{"formula": "CuAu-ordered GaAlAs2", "sg": "P-4m2", "xc": "BLYP", "harmonic mean of the directional hole effective masses [mₑ]": 0.161}
{"formula": "Al4AsP3", "sg": "P-43m", "xc": "DFT (PBEsol)", "harmonic mean of the directional hole effective masses [mₑ]": 0.321, "Voigt–Reuss–Hill shear modulus [GPa]": 44.12, "polycrystalline Young's modulus (Hill) [GPa]": 112.5, "highest phonon frequency at q = 0 for the cell used in the calculation [cm⁻¹]": 423.2, "ΔH_mix relative to AlP (F-43m) and AlAs (F-43m) [meV per atom]": 5.259, "Hill-averaged Poisson ratio": 0.275}
{"formula": "rock-salt magnesium oxide", "case": "+3% shear strain between [001] and [110]", "xc": "PBE+D4", "harmonic mean of the directional hole effective masses [mₑ]": 0.879, "total energy per atom referenced to zero strain [meV per atom]": 3.864, "σ_shear [GPa]": 4.413}
{"formula": "Ca3NSb", "sg": "Pm-3m", "case": "on the lattice of Ca3NBi", "xc": "DFT (PBE)", "harmonic mean of the directional hole effective masses [mₑ]": 0.171}
{"formula": "c-boron nitride", "xc": "GFN1-xTB (tight binding)", "harmonic mean of the directional hole effective masses [mₑ]": 0.743}
{"formula": "GeSi3", "sg": "P3m1", "case": "-1.5% uniaxial strain along [0001], other dimensions held", "xc": "GFN1-xTB (tight binding)", "harmonic mean of the directional hole effective masses [mₑ]": 0.320, "total energy per atom referenced to zero strain [meV per atom]": 2.676, "axial stress under uniaxial loading (tensile positive) [GPa]": -2.570}
{"formula": "Al2PAs", "sg": "P-4m2", "case": "-1% biaxial strain in the (001) plane", "xc": "DFT (PBE)", "harmonic mean of the directional hole effective masses [mₑ]": 0.283, "total energy per atom referenced to zero strain [meV per atom]": 1.683, "average in-plane stress (σ_xx + σ_yy)/2 (tensile > 0) [GPa]": -1.228}
{"formula": "ScInN2", "sg": "R-3m", "case": "+3.6% shear strain between [0001] and [1-100]", "xc": "DFT (PBE)", "remark": "doubtful", "harmonic mean of the directional hole effective masses [mₑ]": 0.416}
{"formula": "K2Li2TeS", "sg": "Imma", "xc": "DFT (PBEsol)", "remark": "doubtful", "harmonic mean of the directional hole effective masses [mₑ]": 1.021}
{"formula": "rock-salt PbSe", "sg": "Fm-3m", "xc": "r2SCAN meta-GGA", "harmonic mean of the directional hole effective masses [mₑ]": 0.129, "experiment": "hole mass = 0.34 m_e (halite)"}
{"formula": "delafossite silver indium oxide", "case": "+1.2% biaxial strain in the (0001) plane", "xc": "PBE+D3", "remark": "doubtful", "harmonic mean of the directional hole effective masses [mₑ]": 1.427}
{"formula": "Al2AsSb", "sg": "P-4m2", "xc": "DFT-LDA", "harmonic mean of the directional hole effective masses [mₑ]": 0.177}
{"formula": "GaScN2", "sg": "R3m", "case": "on the lattice of GaAlN2", "xc": "DFT (PBEsol)", "remark": "doubtful", "harmonic mean of the directional hole effective masses [mₑ]": 1.822}
{"formula": "cristobalite-type boron arsenate", "case": "at 9 GPa", "xc": "DFT (PBE)", "harmonic mean of the directional hole effective masses [mₑ]": 2.910}
{"formula": "zinc-blende boron arsenide", "case": "+3% biaxial strain in the (001) plane, other dimensions held", "xc": "GFN1-xTB (tight binding)", "harmonic mean of the directional hole effective masses [mₑ]": 0.192, "total energy per atom referenced to zero strain [meV per atom]": 25.76, "average in-plane stress (σ_xx + σ_yy)/2 (tensile > 0) [GPa]": 9.782}
{"formula": "B3 aluminum phosphide", "xc": "DFT-LDA", "harmonic mean of the directional hole effective masses [mₑ]": 0.346}